According to r2SCAN+rVV10, a free-standing (010) slab of polar orthorhombic (Pca21) Hf0.5Zr0.5O2 with 3 cation layers (polar axis c, Hf and Zr in alternate planes, bare) (remark: not checked against measurements; it may have no barrier to the lower form; only metastable) has a σ_surf along the 5.06 Å cell vector (tension-positive convention) of -0.84 N/m, a surface stress σs perpendicular to the 5.06 Å cell vector (negative if compressive) of -0.72 N/m and an unsigned shear surface stress along the cell's 5.06 Å side of 0.36 N/m.